First-principles data

HSE06 hybrid DFT run on monoclinic HfO₂ (P2₁/c), Mg_Hf-v_O, oxygen site having 4 hafnium neighbours, mean distance 2.20 Å, excess of spin-up over spin-down worth 1 μB at charge -1 and 0 μB at charge -2, charge -1 relaxed to a metastable form (remark: such values missed their lab check) finished: relaxation energy (charge -1, from the geometry of charge -2) = 1.01 eV, Huang Rhys factor (charge -1, from the geometry of charge -2) = 30, effective phonon energy (charge -1, along the -1/-2 configuration coordinate) = 27 meV, relaxation energy (charge -2, from the geometry of charge -1) = 0.99 eV, Huang Rhys factor (charge -2, from the geometry of charge -1) = 29, effective phonon energy (charge -2, along the -1/-2 configuration coordinate) = 27 meV
harmonic transition-state theory on rev-vdW-DF2 run on reaction Ir(MeCp)(cod)* → Ir(cyclo[C(CH2)CHCHCHCH])(cod)* + H* on Ir(211) precovered with 7.7 O per nm², 1.82 nm² cell, cod: 1,5-cyclooctadiene (remark: this method missed its lab check on clean surfaces' barriers; may be too fast, as any rise to the separated fragments isn't counted) finished: log10 of the reaction probability per collision from the gas (300 °C, if the layer doesn't block it) = 0.0
r2SCAN meta-GGA run on Al₇BN₈ (Cm), Mn_B, alloy with ordered site occupancies finished: distance from the Mn atom to its nearest neighbour, N (charge 0) = 1.93 Å, displacement of the Mn atom from the lattice site (charge 0) = 0.12 Å, distance from the Mn atom to its nearest neighbour, N (charge -1) = 2.07 Å, displacement of the Mn atom from the lattice site (charge -1) = 0.09 Å
ωB97M-V/SMD//B3LYP-D4 with no outer waters and a literature proton hydration energy run on reaction [Sb(C₆H₆O₇)(OH)] + H₂O ⇌ [Sb(C₆H₄O₇)(H₂O)₂]⁻ + H⁺ in aqueous solution, ligand, in any protonation state: citrate (remark: this method missed its lab check; the method's mean absolute error on like measurements is 4.1 log units) finished: pKa at 25 °C = 5.5, standard Gibbs energy of reaction at 25 °C = 31.2 kJ/mol
RPBE//r2SCAN+rVV10 run on InN(0001) surface with spectator H adatoms away from the reaction site, reaction SiH3* + H* → SiH4(g) (recombinative desorption) at two neighbouring top atoms (In-SiH3 and In-H), 3/4 ML H, 1.30 nm² supercell (remark: not checked against measurements; its electronic state is in doubt) finished: reaction energy (to the adsorbed products, before desorption) = 0.63 eV, desorption energy of the gaseous product = -0.13 eV
HSE06 hybrid DFT run on hexagonal La2O3 (P-3m1), Ni on La's site, charge +1, spin 2, about Cs symmetry, nucleus: Ni with 4 O at 1.86 to 1.93 Å, part of the defect and with the most spin (remark: transition-metal guests' couplings missed their lab check; a lower, rearranged state exists; the orbital term is left out, and may be large) finished: axial ⁶¹Ni hyperfine coupling b (A∥ = a + 2b) = 14.8 MHz
HSE06 ΔSCF on r2SCAN+rVV10 geometries run on amorphous InGaZnO₄ with 6.9 OH groups/nm², surface O atom (bonded to Ga and In, and to Sn of the adsorbate; 0.4 Å below the adsorbate-free surface's top heavy atom) beside the adsorbed product of the step O-Sn(iPr)(NMe2)2* + H2O → O-Sn(iPr)(NMe2)(OH)* + HNMe2 (earlier: Sn(iPr)(NMe2)3 binds at O-H and loses NMe2 as HNMe2), coverage = 0.86/nm2 (remark: its lab check passed, but had no case like this; one small patch, and a learned potential made the glass; the surface is metastable, as it has a lower form; the product may have lower forms) finished: core-level O 1s binding energy (from the vacuum level of the adsorbate-free surface, calibrated to one measured line) = 534.87 eV, core-level O 1s binding-energy shift (relative to the substrate's own line) = 0.33 eV
DFT (PBEsol) run on two-dimensional α-type In₂Se₃ monolayer, in a form with sixfold metals and the middle anion off-centre, on the polar form's lattice (remark: not checked against measurements) finished: energy relative to the polar form = 1.00 meV per 5-atom cell
HSE06 hybrid DFT run on cubic diamond (C), Pd_C, charge -1, spin 3/2, about Td symmetry, nucleus: C with 4 C at 1.52 to 1.54 Å, 5.06 Å from the atom with the most spin, mean of 12 alike finished: isotropic ¹³C hyperfine coupling a = 1.83 MHz, axial ¹³C hyperfine coupling b (A∥ = a + 2b) = 0.37 MHz, net spin on the atom (in its Voronoi cell) = 0.006 electrons, net s spin on the atom (in its PAW sphere) = 0.001 electrons, net p spin on the atom (in its PAW sphere) = 0.004 electrons
r2SCAN meta-GGA run on HfN (Fm3̄m), vacancy-mediated calcium diffusion, Hf-site substitutional–vacancy pair, vacancy also on the Hf site (remark: not checked against measurements) finished: solute-vacancy binding energy (positive if they attract) = 0.02 eV
r2SCAN meta-GGA run on Ru₂Al₃ (I4/mmm), vacancy-mediated gallium diffusion, Al-site substitutional–vacancy pair, vacancy also on the Al site (remark: not checked against measurements) finished: solute-vacancy binding energy (positive if they attract) = 0.09 eV
transition-state theory on HSE06-D3(BJ)//r2SCAN+rVV10 with a ωB97M-V cluster correction run on Ge(110):H (1 H per top Ge), etch step (*Ge)(*GeH)2Ge• + COF2(g) → (*Ge)(*GeH)2GeF + COF(g) (the dangling bond taking F from COF2), A_cell = 1.36 nm² (remark: r2SCAN+rVV10 missed its lab check on barriers; semilocal DFT tends to lower or remove radicals' barriers) finished: log10 of the rate of crossing the barrier in s⁻¹ (from the gas at 1 Torr, per free site, 25 °C) = -22.8, log10 of the rate of crossing the barrier in s⁻¹ (from the gas at 1 Torr, per free site, 250 °C) = -11.7, log10 of the rate of crossing the barrier in s⁻¹ (from the gas at 1 Torr, per free site, 600 °C) = -5.5, log10 of the rate constant of crossing the barrier in s⁻¹ (from the adsorbed state, 25 °C) = -14.6, log10 of the rate constant of crossing the barrier in s⁻¹ (from the adsorbed state, 250 °C) = -2.8
r2SCAN+rVV10 on r2SCAN geometries run on a-SiO₂ (low density) containing one interstitial Ga atom, charge state q = 0, lowest-energy site per supercell, averaged over supercells (remark: not checked against measurements; the glass is a bond-switching model) finished: solution energy (against bulk Ga) = 2.48 eV, solution energy (against a free Ga atom) = -0.55 eV
r2SCAN on HSE06 geometries run on zinc-blende GaAs (F4̄3m), O_As-S_As, charge +1, spin 1/2, about Cs symmetry, nucleus: O with 3 Ga at 2.01 Å, part of the defect, 3.01 Å from the atom with the most spin (remark: this charge is never the stable one) finished: quadrupole coupling eQVzz/h of ¹⁷O = 6.74 MHz, net spin on the atom (in its Voronoi cell) = 0.079 electrons
RPBE//rev-vdW-DF2 run on the reaction SiH2Cl2* → SiH2Cl* + Cl* on Si-terminated NbSi2(10-12) precovered with 13.7 Si per nm², 1.53 nm² cell (remark: not checked against measurements; the surface itself rearranges; the layer has a lower arrangement that the search missed) finished: reaction energy (each species adsorbed separately) = -1.10 eV
r2SCAN+rVV10 run on a single Ta adatom on Au(111) under 1.5% of biaxial tension (remark: this method missed its lab check on metal adatoms; one such structure, met by chance) finished: adsorption energy from the free atom, once it has entered or rearranged the surface = -6.283 eV
r2SCAN+rVV10 run on bare rhodium (111) substrate, band of the symmetric N-H stretch of NH2 bonded to N and Rh (one mode per cell) at the reacting site after the step N2H4 → NHNH2* + H* (N2H4 dissociates at a bond to H), 1.0 nm² per periodic cell (remark: not checked against measurements; the product may have lower forms) finished: infrared intensity (per cell, field normal to the surface) = 0.0 km/mol
HISS run on rutile TiO₂ (P4₂/mnm), Zn_Ti, spin-polarized, total moment 0 μB at charge state 0 and 1 μB at charge state -1, not the lowest-energy structure but a metastable one at charge state -1 (remark: one charge is never the lowest (negative U); the carrier changes its orbital on the way; depends on the cell's size; the host also self-traps holes; such barriers missed their lab check, and real ones can be far lower) finished: Marcus capture barrier (hole capture at charge -1) = 1.28 eV
a collision-limit estimate on ωB97M(2)//PBE0-D3(BJ) run on gas-phase reaction Zr(tBu)(OMe)3 → Zr(OMe)3 + tBu (remark: not checked against measurements) finished: log10 of an upper bound on the high-pressure rate constant in s⁻¹ (300 °C) = -2.7, log10 of an upper bound on the high-pressure rate constant in s⁻¹ (400 °C) = 0.7
HSE06 ΔSCF on r2SCAN geometries run on amorphous In-Ga-Zn oxide (In:Ga:Zn = 3:1:1), In atom (neighbours O at 2.12, 2.17, 2.17, 2.21 and 2.36 Å; H at 1.92 Å; nearest metal In at 3.14 Å; 1.92 Å from the defect) at an O vacancy holding one H (charge +1; as H on metal; the missing O was bonded to 3 In and 1 Zn; nearest metals In at 2.1 Å, In at 2.2 Å, Zn at 2.6 Å, In at 2.7 Å and Zn at 2.9 Å) (remark: not checked against measurements; a learned potential made the glass; without the cell's charged background, about 0.2 eV higher per unit of positive charge) finished: core-level In 3d binding-energy shift (relative to its element's mean in the defect-free film) = 0.08 eV
r2SCAN meta-GGA run on ScAl (Pm3̄m), Ir_Sc finished: Bader charge of Ir = -3.96 e, magnetic moment of Ir = 0 μB, relaxation volume = -7.9 Å³, shortest Ir-Al distance = 2.61 Å, shortest Ir-Sc distance = 3.39 Å
RPBE//rev-vdW-DF2 run on the reaction AlH3F* → AlH2F* + H* on Al-terminated D023-ZrAl3(110) (remark: the saddle is mainly another motion than the bond's breaking) finished: activation barrier from the adsorbed reactant = 0.03 eV
r2SCAN meta-GGA run on Si₂Ge≡Si• defect at the SiO₂/Si₀.₅Ge₀.₅(001) interface, Si₀.₅Ge₀.₅ pseudomorphic to Si, 0.8 Å into the Si0.5Ge0.5 from interface 2, total charge 0, reaction: Si• + H2 → Si-H + H (remark: one path at one site in one model; the same calculation in HSE06 missed its lab check) finished: reaction energy from separated reactants to separated products = 1.27 eV
r2SCAN+rVV10//rev-vdW-DF2 run on SiH₂Cl₂* dissociating into SiH₂Cl* and Cl* on Ru/Si-terminated RuSi (CsCl type) (110) precovered with 16.5 Ru per square nanometre, slab cell with a surface area of 0.97 nm² (remark: the same calculation in rev-vdW-DF2 missed its lab check on clean surfaces' barriers; the surface itself rearranges; the program warned about an electronic state; an adsorbed state may be short-lived; a lower path, on which other bonds change too, may exist; the path may rise further; only an estimate, as no saddle converged) finished: reverse activation barrier from the separately adsorbed products = 3.19 eV